Calculated properties

r²SCAN run on NiSi (Pnma, orthorhombic), substrate-free layer, 1.11 nm thick, parallel to the (001) plane, 16-atomic-layer slab, Si-terminated on both sides, unrelaxed spacing of 0.59 Å to the subsurface Ni layer, ordered F adlayer of 5.9 atoms/nm² on the top surface finished: relaxed interlayer distance between layers 1 and 2 from the top = 0.634 Å, relaxed interlayer distance between layers 2 and 3 from the top = 0.606 Å, relaxed interlayer distance between layers 3 and 4 from the top = 0.440 Å
r²SCAN run on Al3Ir (P63/mmc), free-standing 0.77 nm thick (0001) film, 6 atomic layers, both faces Al-terminated and cut 1.32 Å above the next Al/Ir layer (remark: magnetic here, unlike the bulk, perhaps spuriously) finished: relaxed interlayer distance between layers 1 and 2 from the top = 1.154 Å, relaxed interlayer distance between layers 2 and 3 from the top = 1.415 Å, relaxed interlayer distance between layers 3 and 4 from the top = 1.180 Å
r²SCAN run on Nb (Im-3m, cubic), substrate-free layer, 3.99 nm thick, parallel to the (110) plane, thickness of 17 atomic planes finished: relaxed interlayer distance between layers 1 and 2 from the top = 2.241 Å, relaxed interlayer distance between layers 2 and 3 from the top = 2.352 Å, relaxed interlayer distance between layers 3 and 4 from the top = 2.335 Å
r²SCAN run on TaP (I4₁md, tetragonal), substrate-free layer, 1.14 nm thick, parallel to the (001) plane, 8-atomic-layer slab, asymmetric termination, ordered N adsorption on the Ta-terminated top side at a coverage of 9 × 10¹⁴ atoms/cm² finished: relaxed interlayer distance between layers 1 and 2 from the top = 1.170 Å, relaxed interlayer distance between layers 2 and 3 from the top = 1.835 Å, relaxed interlayer distance between layers 3 and 4 from the top = 0.964 Å
r²SCAN run on TaN (Fm-3m, cubic), substrate-free layer, 0.66 nm thick, parallel to the (100) plane, thickness of 3 atomic planes finished: relaxed interlayer distance between layers 1 and 2 from the top = 2.220 Å, relaxed interlayer distance between layers 2 and 3 from the top = 2.220 Å
r²SCAN run on Al₃Hf (I4/mmm, tetragonal), substrate-free layer, 0.45 nm thick, parallel to the (101) plane, D0_22, 5-layer slab, both surfaces Al-terminated, cleavage plane 0.90 Å above the next Al plane finished: relaxed interlayer distance between layers 1 and 2 from the top = 0.674 Å, relaxed interlayer distance between layers 2 and 3 from the top = 0.960 Å, relaxed interlayer distance between layers 3 and 4 from the top = 0.960 Å
r²SCAN run on Os (P6₃/mmc, hexagonal), substrate-free layer, 1.08 nm thick, parallel to the (0001) plane, 5 atomic layers thick, top surface covered by an ordered hydrogen overlayer at 7.7 atoms nm⁻² finished: relaxed interlayer distance between layers 1 and 2 from the top = 2.099 Å, relaxed interlayer distance between layers 2 and 3 from the top = 2.169 Å, relaxed interlayer distance between layers 3 and 4 from the top = 2.185 Å
r²SCAN run on OsAl (Pm-3m, cubic), substrate-free layer, 1.48 nm thick, parallel to the (110) plane, thickness of 7 atomic planes finished: relaxed interlayer distance between layers 1 and 2 from the top = 2.117 Å, relaxed interlayer distance between layers 2 and 3 from the top = 2.107 Å, relaxed interlayer distance between layers 3 and 4 from the top = 2.123 Å